Calculated properties

Task: estimate the HSE06+D3(BJ) result for monoclinic SnNbS3Se (Pm).
Answer: calculated bandgap 0.00 eV

Task: estimate the DFT-HSE06 result for the (1 0 1) facet of tetragonal Ag4CoSc5 (P4/mmm) (9.6 Å thin film).
Answer: calculated bandgap 0.00 eV

Q: What does DFT-HSE06 give for orthorhombic Pt2GeBi (Pbcm)?
A: The N(E) within ~0.4 eV of E_F is 0.369 states/eV per atom.

Task: estimate the r²SCAN+D3(BJ) result for In-site Re (site 2 of 2) in epsilon-indium(II) selenide (1 in every 16 substituted).
Answer: unit-cell parameter a 4.010 angstrom, unit-cell edge length c 16.74 angstrom, mean distance between the dopant and its 4 nearest neighbours 2.458 angstrom and ΔV_atom/V_atom -1.457 %

Task: estimate the DFT-r2SCAN result for the (1 0 0) facet of monoclinic ordered GeS0.5Te0.5 (P21/m) (5.8 Å thin film) (remark: doubtful: the cell's symmetry or starting geometry may have kept it from a lower structure).
Answer: CBM depth below vacuum 3.36 eV

Q: What does DFT-HSE06 give for the (1 1 0) facet of tetragonal Nb2Ti2CN3 (P4mm) (10.8 Å thin film) (remark: doubtful: it includes the strain energy of another functional's geometry)?
A: The surface energy σ is 1.30 J/m^2.

Task: estimate the DFT-PBEsol result for rhombohedral YNaSSe (R3m).
Answer: elastic Debye temperature θ_D 312.0 K

Q: What does DFT-PBEsol give for the (0001) facet of hexagonal SnMn3 (P63/mmc) (4.2 Å thin film)?
A: The calculated bandgap is 0.00 eV.

Q: What does optPBE-vdW give for Pd-site Ni in tetragonal InPd2Y2 (P4/mbm) (1 in every 12 substituted)?
A: The energy of substitution is 0.90 eV.

Q: What does DFT-PBEsol give for Se-site As in orthorhombic LiH2SeI (Pmma) (1 in every 8 substituted)?
A: The energy of substitution is 1.62 eV.

Q: What does DFT-r2SCAN give for rhombohedral CuPt3Ba2 (R-3m)?
A: The N(E) within ~0.4 eV of E_F is 0.411 states/eV per atom, the Voigt–Reuss–Hill shear modulus is 34.23 GPa, the aggregate Young's modulus Y (VRH) is 92.02 GPa, the elastic stiffness coefficient c11 is 156.1 GPa, the elastic stiffness coefficient c12 is 75.05 GPa and the elastic stiffness coefficient c13 is 67.29 GPa.

Q: What does DFT-r2SCAN give for tetragonal PdPt4Co (P4/mmm)?
A: The N(E) within ~0.4 eV of E_F is 1.131 states/eV per atom, the spin polarisation near the Fermi level is -27.61 % and the largest single-site spin moment (m_max) is 2.252 μ_B.

Task: estimate the DFT-HSE06 result for Fe-site Na in R-phase bismuth iron oxide (1 in every 8 substituted) (remark: doubtful: it includes the strain energy of another functional's geometry).
Answer: energy of substitution 4.23 eV

Task: estimate the rMS-RPBEl result for a neutral Fe-on-I antisite in K2FeO6I (Fm-3m) (40-atom cell) (remark: not the ground state).
Answer: net magnetic moment of the simulation cell (spin only) 25 μ_B and largest single-site spin moment (m_max) 4.056 μ_B

Q: What does DFT-PBEsol give for the (0001) facet of rhombohedral Zn6Ti (R-3m) (20.7 Å thin film)?
A: The surface energy σ is 1.20 J/m^2.

Task: estimate the DFT (LDA) result for tetragonal SnCuAu (P4/nmm).
Answer: calculated bandgap 0.00 eV

Q: What does r²SCAN+rVV10 give for the (11-20) facet of hexagonal trinickel nitride (P6322) (9.1 Å thin film)?
A: The N(E) within ~0.2 eV of E_F is 0.665 states/eV per atom.

Experiment gives Mn4N (Pm-3m) an ordered moment of 0.9 μB (for Mn, face-centre Mn site, antiparallel to corner Mn).
Q: What does HSE12 give for antiperovskite Mn4N (Pm-3m)?
A: The largest single-site spin moment (m_max) is 4.209 μ_B.

Task: estimate the DFT-r2SCAN result for the (10-10) surface of Ru5Ni (R32) (6.6 Å film).
Answer: workfunction 4.46 eV

Q: What does DFT-HSE06 give for the (11-20) facet of trigonal NiPdFeMn (P3m1) (5.1 Å thin film)?
A: The net magnetization is 2.00 μ_B/atom.

Task: estimate the DFT-HSE06 result for a neutral vacant La site in orthorhombic CdLaCsTe3 (Cmcm) (cell size N_atoms = 36).
Answer: calculated occupied-unoccupied gap 0.203 eV, net magnetic moment of the simulation cell (spin only) 1 μ_B and largest single-site spin moment (m_max) 0.140 μ_B

Q: What does DFT (LDA) give for a (110) surface slab of Zn5Sc4Sr (roughly 7 angstroms thick, using the ordered phase's crystallographic axes)?
A: The N(E) within ~0.2 eV of E_F is 0.960 states/eV per atom.

Task: estimate the DFT (LDA) result for Nb3VO10 (Pm) (remark: doubtful: it includes the strain energy of another functional's geometry).
Answer: E_mix (ref. V2O5 and Nb2O5, both P21/m) 29.69 meV/atom

Q: What does DFT (LDA) give for a neutral vacant Al site in a sheet of AlSCl (36-atom supercell, elemental reference states) (remark: doubtful: it includes the strain energy of another functional's geometry)?
A: The E_f is 6.36 eV.